First-principles data

Ge2RhY2 (space group #127) by r2SCAN → L* value 74, redness (a*) 1, b* 0.00, metric chroma C*ab 1
InLa2Ni16 (space group #160) by r2SCAN → 5d orbital population per La atom (occupied states) 2.5, EF-referenced center of mass of the occupied La 5d partial DOS -2.88 eV, 4f orbital population per La atom (occupied states) 0.3, EF-referenced center of mass of the occupied La 4f partial DOS -1.84 eV, 3d orbital population per Ni atom (occupied states) 8.8, EF-referenced center of mass of the occupied Ni 3d partial DOS -1.95 eV
B4CeNi (space group #139) by r2SCAN → real part of the dielectric function at 633 nm -1.0, imaginary part of the dielectric constant at a wavelength of 633 nm 17
Br6CaKSc (space group #163) by r2SCAN+rVV10 → cell volume per atom 34 Å³/atom
FeNi8Pt2 (space group #12) by r2SCAN → magnetic moment per atom 0.9 μ_B/atom
BaBiLi (space group #194) by r2SCAN+rVV10 → E_hull 0.0 meV per atom, E_coh 3.16 eV atom⁻¹, density 5.92 g/cm^3, formation energy with SOC -1.015 eV atom⁻¹
Pd2Pt4Rh3 (space group #12) by r2SCAN → calculated band gap in the presence of spin-orbit coupling 0.00 eV
Se2Y5Zn2 (space group #64) by r2SCAN → μ0M 0.041 T, degree of spin polarisation at the Fermi energy 35 %